First-principles data

Co substituting for Mo in free-standing monolayer 2H-MoS₂ was studied in dielectric-dependent range-separated hybrid r2SCAN (remark: a charge is only barely stable; such values missed their lab check), where its E(−/2−) - E_VBM equals 2.63 eV, its E_CBM - E(−/2−) equals 0.12 eV and its ε(-1/-2) vs. vacuum equals -4.03 eV.
Within hybrid DFT (HSE06), the N_{As}–V_{Ga} center in As1 Ga1 (lowest-energy configuration for each charge state) is found to have an E(2−/3−) - E_VBM of 0.68 eV, a rate of change with pressure of ET − EV for the (-2/-3) level of -4 meV/GPa and a shift per unit pressure of the (-2/-3) trap depth measured from the conduction band edge, EC − ET of 122 meV/GPa.
Within r2SCAN with HSE06 band edges, Nᵢ in rhombohedral LaAlO₃ in R3̄c (remark: a lower state may be missing; the guest may have taken a host atom's site; r2SCAN misplaces the host's 4f levels; the host's gap may be too narrow) is found to have an E(−/3−) - E_VBM of 4.33 eV and an E_CBM - E(−/3−) of 0.99 eV.
Within DD-RSH-CAM, Ir_{Ga} in ordered Ga₀.₇₅Al₀.₂₅P in P4̄3m (atomically ordered alloy) (remark: spin-orbit coupling matters here, and is left out; less sure for a partly filled d or f shell; a lower state may be missing) is found to have an E(+/0) - E_VBM of 0.75 eV, an E_CBM - E(+/0) of 1.62 eV, an E(0/−) - E_VBM of 1.38 eV and an E_CBM - E(0/−) of 0.99 eV.